Simulation summary

triclinic U2I6Br (P1)
functional: r2SCAN+U
calculated direct band gap: 0.36 eV
calculated band gap with SOC: 0.30 eV

meisserite (Na5UO2(HSO4)(SO4)3·H2O)
functional: HSE
calculated direct band gap: 3.91 eV
calculated band gap with SOC: 3.69 eV
calculated smallest direct gap including spin–orbit coupling (SOC): 3.69 eV

triclinic C20H10Cl2N2O2 (P-1)
functional: HSE
calculated direct band gap: 2.02 eV
calculated band gap with SOC: 1.95 eV

orthorhombic Ca2GeTe3 (Immm)
functional: r2SCAN+rVV10
calculated direct band gap: 1.29 eV
calculated band gap with SOC: 1.26 eV

CuInTeS (I212121)
functional: HSE
calculated direct band gap: 0.81 eV
calculated band gap with SOC: 0.68 eV
calculated smallest direct gap including spin–orbit coupling (SOC): 0.68 eV

WO3 (P63cm)
functional: HSE
calculated direct band gap: 3.31 eV
calculated band gap with SOC: 3.17 eV
calculated smallest direct gap including spin–orbit coupling (SOC): 3.19 eV
experimental value: WO3 (P21/c): smallest direct gap 3.5 eV (direct optical gap, photoelectrochemical), band gap 2.6 eV (n-type)

monoclinic Li2CdZrSe4 (P2/m)
functional: r²SCAN
calculated direct band gap: 0.77 eV

triclinic C11H9Cl2NO6 (P-1)
functional: r2SCAN+rVV10
calculated direct band gap: 1.56 eV